First-principles data

VNb4 (C2/m)
functional: HSEsol
remark: doubtful: it relaxed to a cell whose proportions differ from the given one's by over 8%
mean atomic volume: 16.6 A^3/atom

NbPdGa (P-6m2)
functional: WC
mean atomic volume: 15.5 A^3/atom

TiV2RuN4 (P-3m1)
functional: SevenNet-0 (machine-learned potential)
mean atomic volume: 9.5 A^3/atom

PbSi4C (Imm2, No. 44), uniaxial strain ε = -2.4% along [010]
functional: mBEEF
mean atomic volume: 18.8 A^3/atom